IrO(EtCp) adsorbed on Ir(100) / r²SCAN+rVV10//rev-vdW-DF2 (remark: the same calculation in rev-vdW-DF2 missed its lab check; an adsorbate's ring lies on the surface, and has nearly left its metal) / formation energy (against Ir(s), CH4(g), H2O(g) and H2(g)): 6.12 eV
amorphous oxide with a metal composition of In:Ga:Zn = 1:3:2, Ga atom (bonded to 4 O; 3.12 Å from the defect) at an O vacancy holding two H (charge +2; as one H on metal and a hydroxyl; the missing O was bonded to 1 Ga and 3 Zn; nearest metals Zn at 1.8 Å, Zn at 1.9 Å, Ga at 2.2 Å, Zn at 2.9 Å and Ga at 3.3 Å) / LAK on r²SCAN geometries (remark: such values missed their lab check; a learned potential made the glass) / quadrupole coupling C_Q of ⁷¹Ga: 11.2 MHz